Calculated properties

Q: What does r²SCAN+rVV10 give for thorium dioxide (111) grown on strontium uranate (01-12)?
A: The work of separation is 1.76 J/m², the shortest distance across is 2.42 Å and the interface dipole is 0.10 eV.

Task: estimate the r²SCAN+rVV10 with HSE06 band edges result for erbium antimonide (100) deposited on barium zirconate (100) (remark: this method failed a lab check: a barrier's change between two metals on one substrate; 4f levels left out).
Answer: electron barrier 0.24 eV and hole barrier 4.44 eV

Task: estimate the a dielectric-dependent hybrid + SOC result for Y0.5Bi0.5LuO3/BaHf0.75Sn0.25O3 on BaSnO3(001).
Answer: hole barrier from the first layer into the second 1.485 eV, calculated first layer's gap 4.136 eV and calculated second layer's gap 6.040 eV

Q: What does r²SCAN with HSE06 band edges give for lithium on top of Cd2SeTe(110) (remark: this method failed a lab check: a barrier's change between two contacts on one III–V crystal; this method failed a lab check: a barrier's change between two nitrides or other such compounds on Si or Ge)?
A: The electron barrier is -0.47 eV and the hole barrier is 1.56 eV.

Task: estimate the r²SCAN result for Sn substituting for Ge or Si at the Si0.5Ge0.5/Si(110) heterointerface (1.19×10¹⁴ per cm²) (remark: the alloy is an ordered stand-in).
Answer: energy relative to the main interface site (in place of Ge, in the interior of Si0.5Ge0.5) 0.04 eV and energy relative to the main interface site (in place of Si, in the interior of Si0.5Ge0.5) 0.01 eV

Q: What does r²SCAN give for Zr2Si on Si(111), with segregated Te?
A: The interface energy is 0.82 J/m².

Q: What does HSE06 give for Ti5Si3(10-11)/Si(001) interface with Zr substituted for Ti (1.69×10¹⁴ per cm²) (remark: an idealized interface; the same calculation in r2SCAN failed its lab check)?
A: The electron barrier is 0.12 eV and the hole barrier is 1.03 eV.

Q: What does r²SCAN give for the amorphous Hf0.9Ti0.1O2/4H-SiC heterojunction (remark: a learned potential made the glass)?
A: The insulator density is 8.658 g/cm³ and the insulator's optical permittivity is 4.245.

Task: estimate the r²SCAN+rVV10 result for the osmium(0001)/Ti-terminated 211 MAX-structured Ti2SC(0001) interface.
Answer: work of separation 5.58 J/m², work of adhesion (at most twice the metal's surface energy) 5.58 J/m², contact angle 58 degrees and spacing 2.27 Å

Q: What does r²SCAN+rVV10 give for TiAlN2(001) [rock salt (100)] grown on Sr3BiN(110) (remark: this method failed a lab check: work of separation)?
A: The work of separation is 0.59 J/m².

Q: What does r²SCAN+rVV10 give for Pnma TiSi(210) on P-31c Ti3O(10-10)?
A: The work of separation is 3.17 J/m², the shortest distance across is 2.10 Å and the contact potential is 1.28 eV.

Task: estimate the r²SCAN+rVV10 result for the tantalum(110)/B-terminated aluminium diboride-structured niobium diboride (0001) interface.
Answer: spacing 1.70 Å

Task: estimate the r²SCAN result for zinc sitting on aluminum or indium sites where the In0.5Al0.5As layer meets the underlying InP(001) (1.43×10¹⁴ per cm²).
Answer: segregation energy (from the interior of InP) -0.08 eV, segregation energy (from the interior of In0.5Al0.5As) -0.01 eV and partition energy (inside In0.5Al0.5As less inside InP) -0.07 eV

Task: estimate the r²SCAN+rVV10 with HSE06 band edges result for lanthanum oxybromide (001) on t-HfO2(001).
Answer: valence offset (film less substrate) 1.33 eV and conduction offset (film less substrate) 0.05 eV

Task: estimate the r²SCAN+rVV10 result for NaInS2(10-14) grown on calcium oxide (100).
Answer: work of separation 0.50 J/m², shortest distance across 2.20 Å and interface dipole 1.28 eV

Task: estimate the r²SCAN+rVV10 result for Pm-3m SrHg(100) on Pmn21 Cu2MgSiSe4(010) (remark: this method failed a lab check: work of separation).
Answer: work of separation 1.24 J/m²